Calculations on the reaction H2S(g) → SH* + H* (dissociative adsorption) at the two atoms of one dimer (bare Ge and bare Ge) on 2×1 reconstruction of the clean Ge(001) surface (2.56 nm² cell) with r2SCAN+rVV10 yield a TS distance between the S and Ge atoms that become bonded of 2.42 Å, a TS distance between the H and Ge atoms that become bonded of 1.89 Å, a transition-state interatomic distance of the S–H bond broken in the reaction of 1.64 Å and a lower bound on the imaginary frequency of the transition state of 786 cm-1.